Calculated properties

Compound & Case & Functional & Remark & Result \\
\hline
gaseous NbEtF4⁻ & doublet, anion of: ethyltetrafluoroniobium & ωB97X-D3(BJ) & - & zero-point vibrational energy 1.941 eV \\
gaseous RuCp2⁺ & doublet, cation of: bis(cyclopentadienyl)ruthenium & ωB97X-D3(BJ) & - & zero-point vibrational energy 4.664 eV \\
gaseous SFCl⁻ & doublet, anion of: chlorofluorosulfur & ωB97X-D3(BJ) & - & zero-point vibrational energy 0.053 eV \\
gaseous TaOI2⁺ & singlet, cation of: diiodooxotantalum & ωB97X-D3(BJ) & - & zero-point vibrational energy 0.126 eV \\
gaseous Ag(PMe3)⁻ & singlet, in loosely held pieces, anion of: (trimethylphosphine)silver & ωB97X-D3(BJ) & - & zero-point vibrational energy 3.097 eV \\
gaseous SiF2(NiPr2) & name: (diisopropylamido)difluorosilicon & ωB97X-D3(BJ) & - & zero-point vibrational energy 5.527 eV \\
gaseous RuH & name: ruthenium monohydride & ωB97X-D3(BJ) & - & zero-point vibrational energy 0.117 eV; ω_harm 1887 cm-1 \\
gaseous RuCl(CO)3 & name: tricarbonylchlororuthenium & ωB97X-D3(BJ) & - & zero-point vibrational energy 0.714 eV; minimum harmonic frequency ω_min 55 cm-1; max. harmonic vib. freq. 2259 cm-1 \\
gaseous Si(allyl)Cl3⁻ & doublet, anion of: (allyl)trichlorosilane & ωB97X-D3(BJ) & - & zero-point vibrational energy 2.046 eV \\
gaseous GaH2(OH)⁻ & doublet, anion of: dihydrido(hydroxo)gallium & ωB97X-D3(BJ) & - & zero-point vibrational energy 0.662 eV; minimum harmonic frequency ω_min 217 cm-1; max. harmonic vib. freq. 3897 cm-1 \\
gaseous RuO4⁻ & doublet, anion of: ruthenium tetroxide & ωB97X-D3(BJ) & - & zero-point vibrational energy 0.322 eV; minimum harmonic frequency ω_min 222 cm-1; max. harmonic vib. freq. 971 cm-1 \\
gaseous IrI3⁻ & doublet, anion of: iridium triiodide & ωB97X-D3(BJ) & a ground state's spin is unsure & zero-point vibrational energy 0.047 eV \\